| formula | space group | case | method | isotropic ¹⁴N hyperfine coupling a [MHz] | axial ¹⁴N hyperfine coupling b (A∥ = a + 2b) [MHz] | quadrupole coupling eQVzz/h of ¹⁴N [MHz] | field-gradient asymmetry η | net spin on the atom (in its Voronoi cell) [electrons] | net s spin on the atom (in its PAW sphere) [electrons] |
|---|---|---|---|---|---|---|---|---|---|
| wurtzite AlN | P63mc | lithium at the aluminum position (Li_Al), charge 0, spin 1, about Cs symmetry, nucleus: N with 4 Al at 1.89 Å, 2.9 Å from the atom with the most spin, mean of 5 alike | HSE06 | 1.54 | 1.29 | 0.22 | 0.35 | 0.044 | 0.002 |
| β-Si3N4 | P63/m | technetium at the silicon position (Tc_Si), charge +2, spin 1/2, about Cs symmetry, nucleus: N with 2 Si at 1.78 to 1.79 Å and 1 Tc at 1.83 Å, 1.83 Å from the atom with the most spin | HSE06 | -3.89 | 2.28 | 0.89 | 0.15 | 0.008 | -0.001 |